Simulation summary

- Heusler MnCo2Si (space group Fm-3m), calcium dopant on a manganese site (Ca_Mn), 1 in every 8 substituted: DFT-PBEsol density of states within about 0.4 eV of the Fermi energy 0.401 states/eV per atom, near-EF spin polarization 62.88 %, total spin moment per cell 35 μ_B, maximum local spin moment 2.957 μ_B
- orthorhombic FeCr2O4 (space group Cmcm), neutral vacancy on the iron sublattice (V_Fe), periodic cell with 42 atoms: DFT-PBEsol (remark: doubtful: the moment doesn't fit the electron count, so bands are partly filled on this k-mesh) density of states within about 0.4 eV of the Fermi energy 0.377 states/eV per atom, near-EF spin polarization -13.70 %, total spin moment per cell 3.328 μ_B, maximum local spin moment 3.461 μ_B
- YbPb3, (111) film, about 8 Å thick, with In for the outermost Pb: HISS (remark: doubtful) density of states within about 0.2 eV of the Fermi energy 0.478 states/eV per atom
- tetragonal La3Al2O7 (space group I4/mmm), potassium dopant on a lanthanum site (K_La) (9-fold site), 1 in every 12 substituted: DFT-PBEsol density of states within about 0.4 eV of the Fermi energy 0.097 states/eV per atom
- monoclinic Ga2AlInSe6 (space group Cm): rev-vdW-DF2 enthalpy of formation -0.6 eV per atom
- BaSrSn2F12 (space group R-3m): MS2 (remark: doubtful: it includes the strain energy of another functional's geometry) enthalpy of formation -3.0 eV per atom
- vacancy-ordered double perovskite Rb2ZrCl6, neutral native chlorine interstitial (Cl_i), periodic cell with 36 atoms: DFT-r2SCAN calculated maximum gap around the Fermi energy 2.520 eV, calculated energy separation between the highest filled and lowest empty states 0.751 eV
- trigonal NbMo3Se6Te2 (space group P3m1), neutral vacancy on the tellurium sublattice (V_Te) (site 2 of 2), 36-atom supercell, referenced to the pure elements: OFR2 (remark: doubtful: it includes the strain energy of another functional's geometry) E_form 2.4 eV
- orthorhombic CaLaNi4In2 (space group Pmm2), neutral vacancy on the lanthanum sublattice (V_La), periodic cell with 32 atoms: r2SCAN+rVV10 density of states within about 0.4 eV of the Fermi energy 0.756 states/eV per atom
- rhombohedral RbHS (space group R3m), (11-20) slab, 10.3 Å thin film: HSE12s calculated energy gap 3.9 eV
- monoclinic As2Se3 (space group P21/c), I substituting for Se (site 2 of 3), 1 in 24: HSE06+D3(BJ) (remark: doubtful: it includes the strain energy of another functional's geometry) substitution energy 0.5 eV
- IrRh2In3, (010) slab, t_film ≈ 13 Å, surface ∥ parent {110}_cubic, outermost In → Tl: HISS+SOC E_vac − EF 4.7 eV
- orthorhombic WMoRuPt (space group Pmmm): DFT-PBEsol cell volume per atom 15 Å3/atom
- tetragonal HfPt2 (space group I4/mmm): DFT-PBEsol lowest zone-center optical phonon frequency (negative if imaginary) 89.97 cm^-1
- LaY2In3 (space group P4/mmm), Ge substituting for In (14-fold site), 1 in 12: BEEF-vdW (remark: doubtful: it includes the strain energy of another functional's geometry) substitution energy 0.0 eV
- tetragonal In3S4 (space group I4_1/amd), gold dopant on an indium site (Au_In) (4-fold site), 1 in every 12 substituted: DFT-PBEsol density of states within about 0.4 eV of the Fermi energy 0.219 states/eV per atom